Computed values

| formula | case | functional | remark | work function φ [eV] |
|---|---|---|---|---|
| CuAl2S4 | two-dimensional crystal, bilayer, parallel stacking, S above subsurface S | PBE+D3(BJ) | doubtful | 6.62 |
| GaSb | sheet, two layers, parallel, Sb over Sb | DFT-LDA | - | 4.48 |
| TaS2 | sheet, two layers, turned 180°, S over Ta | rev-vdW-DF2 | - | 6.16 |
| GaCBr | two-dimensional crystal, parallel bilayer, Br-on-Br stacking | PBE+D3(BJ) | - | 5.50 |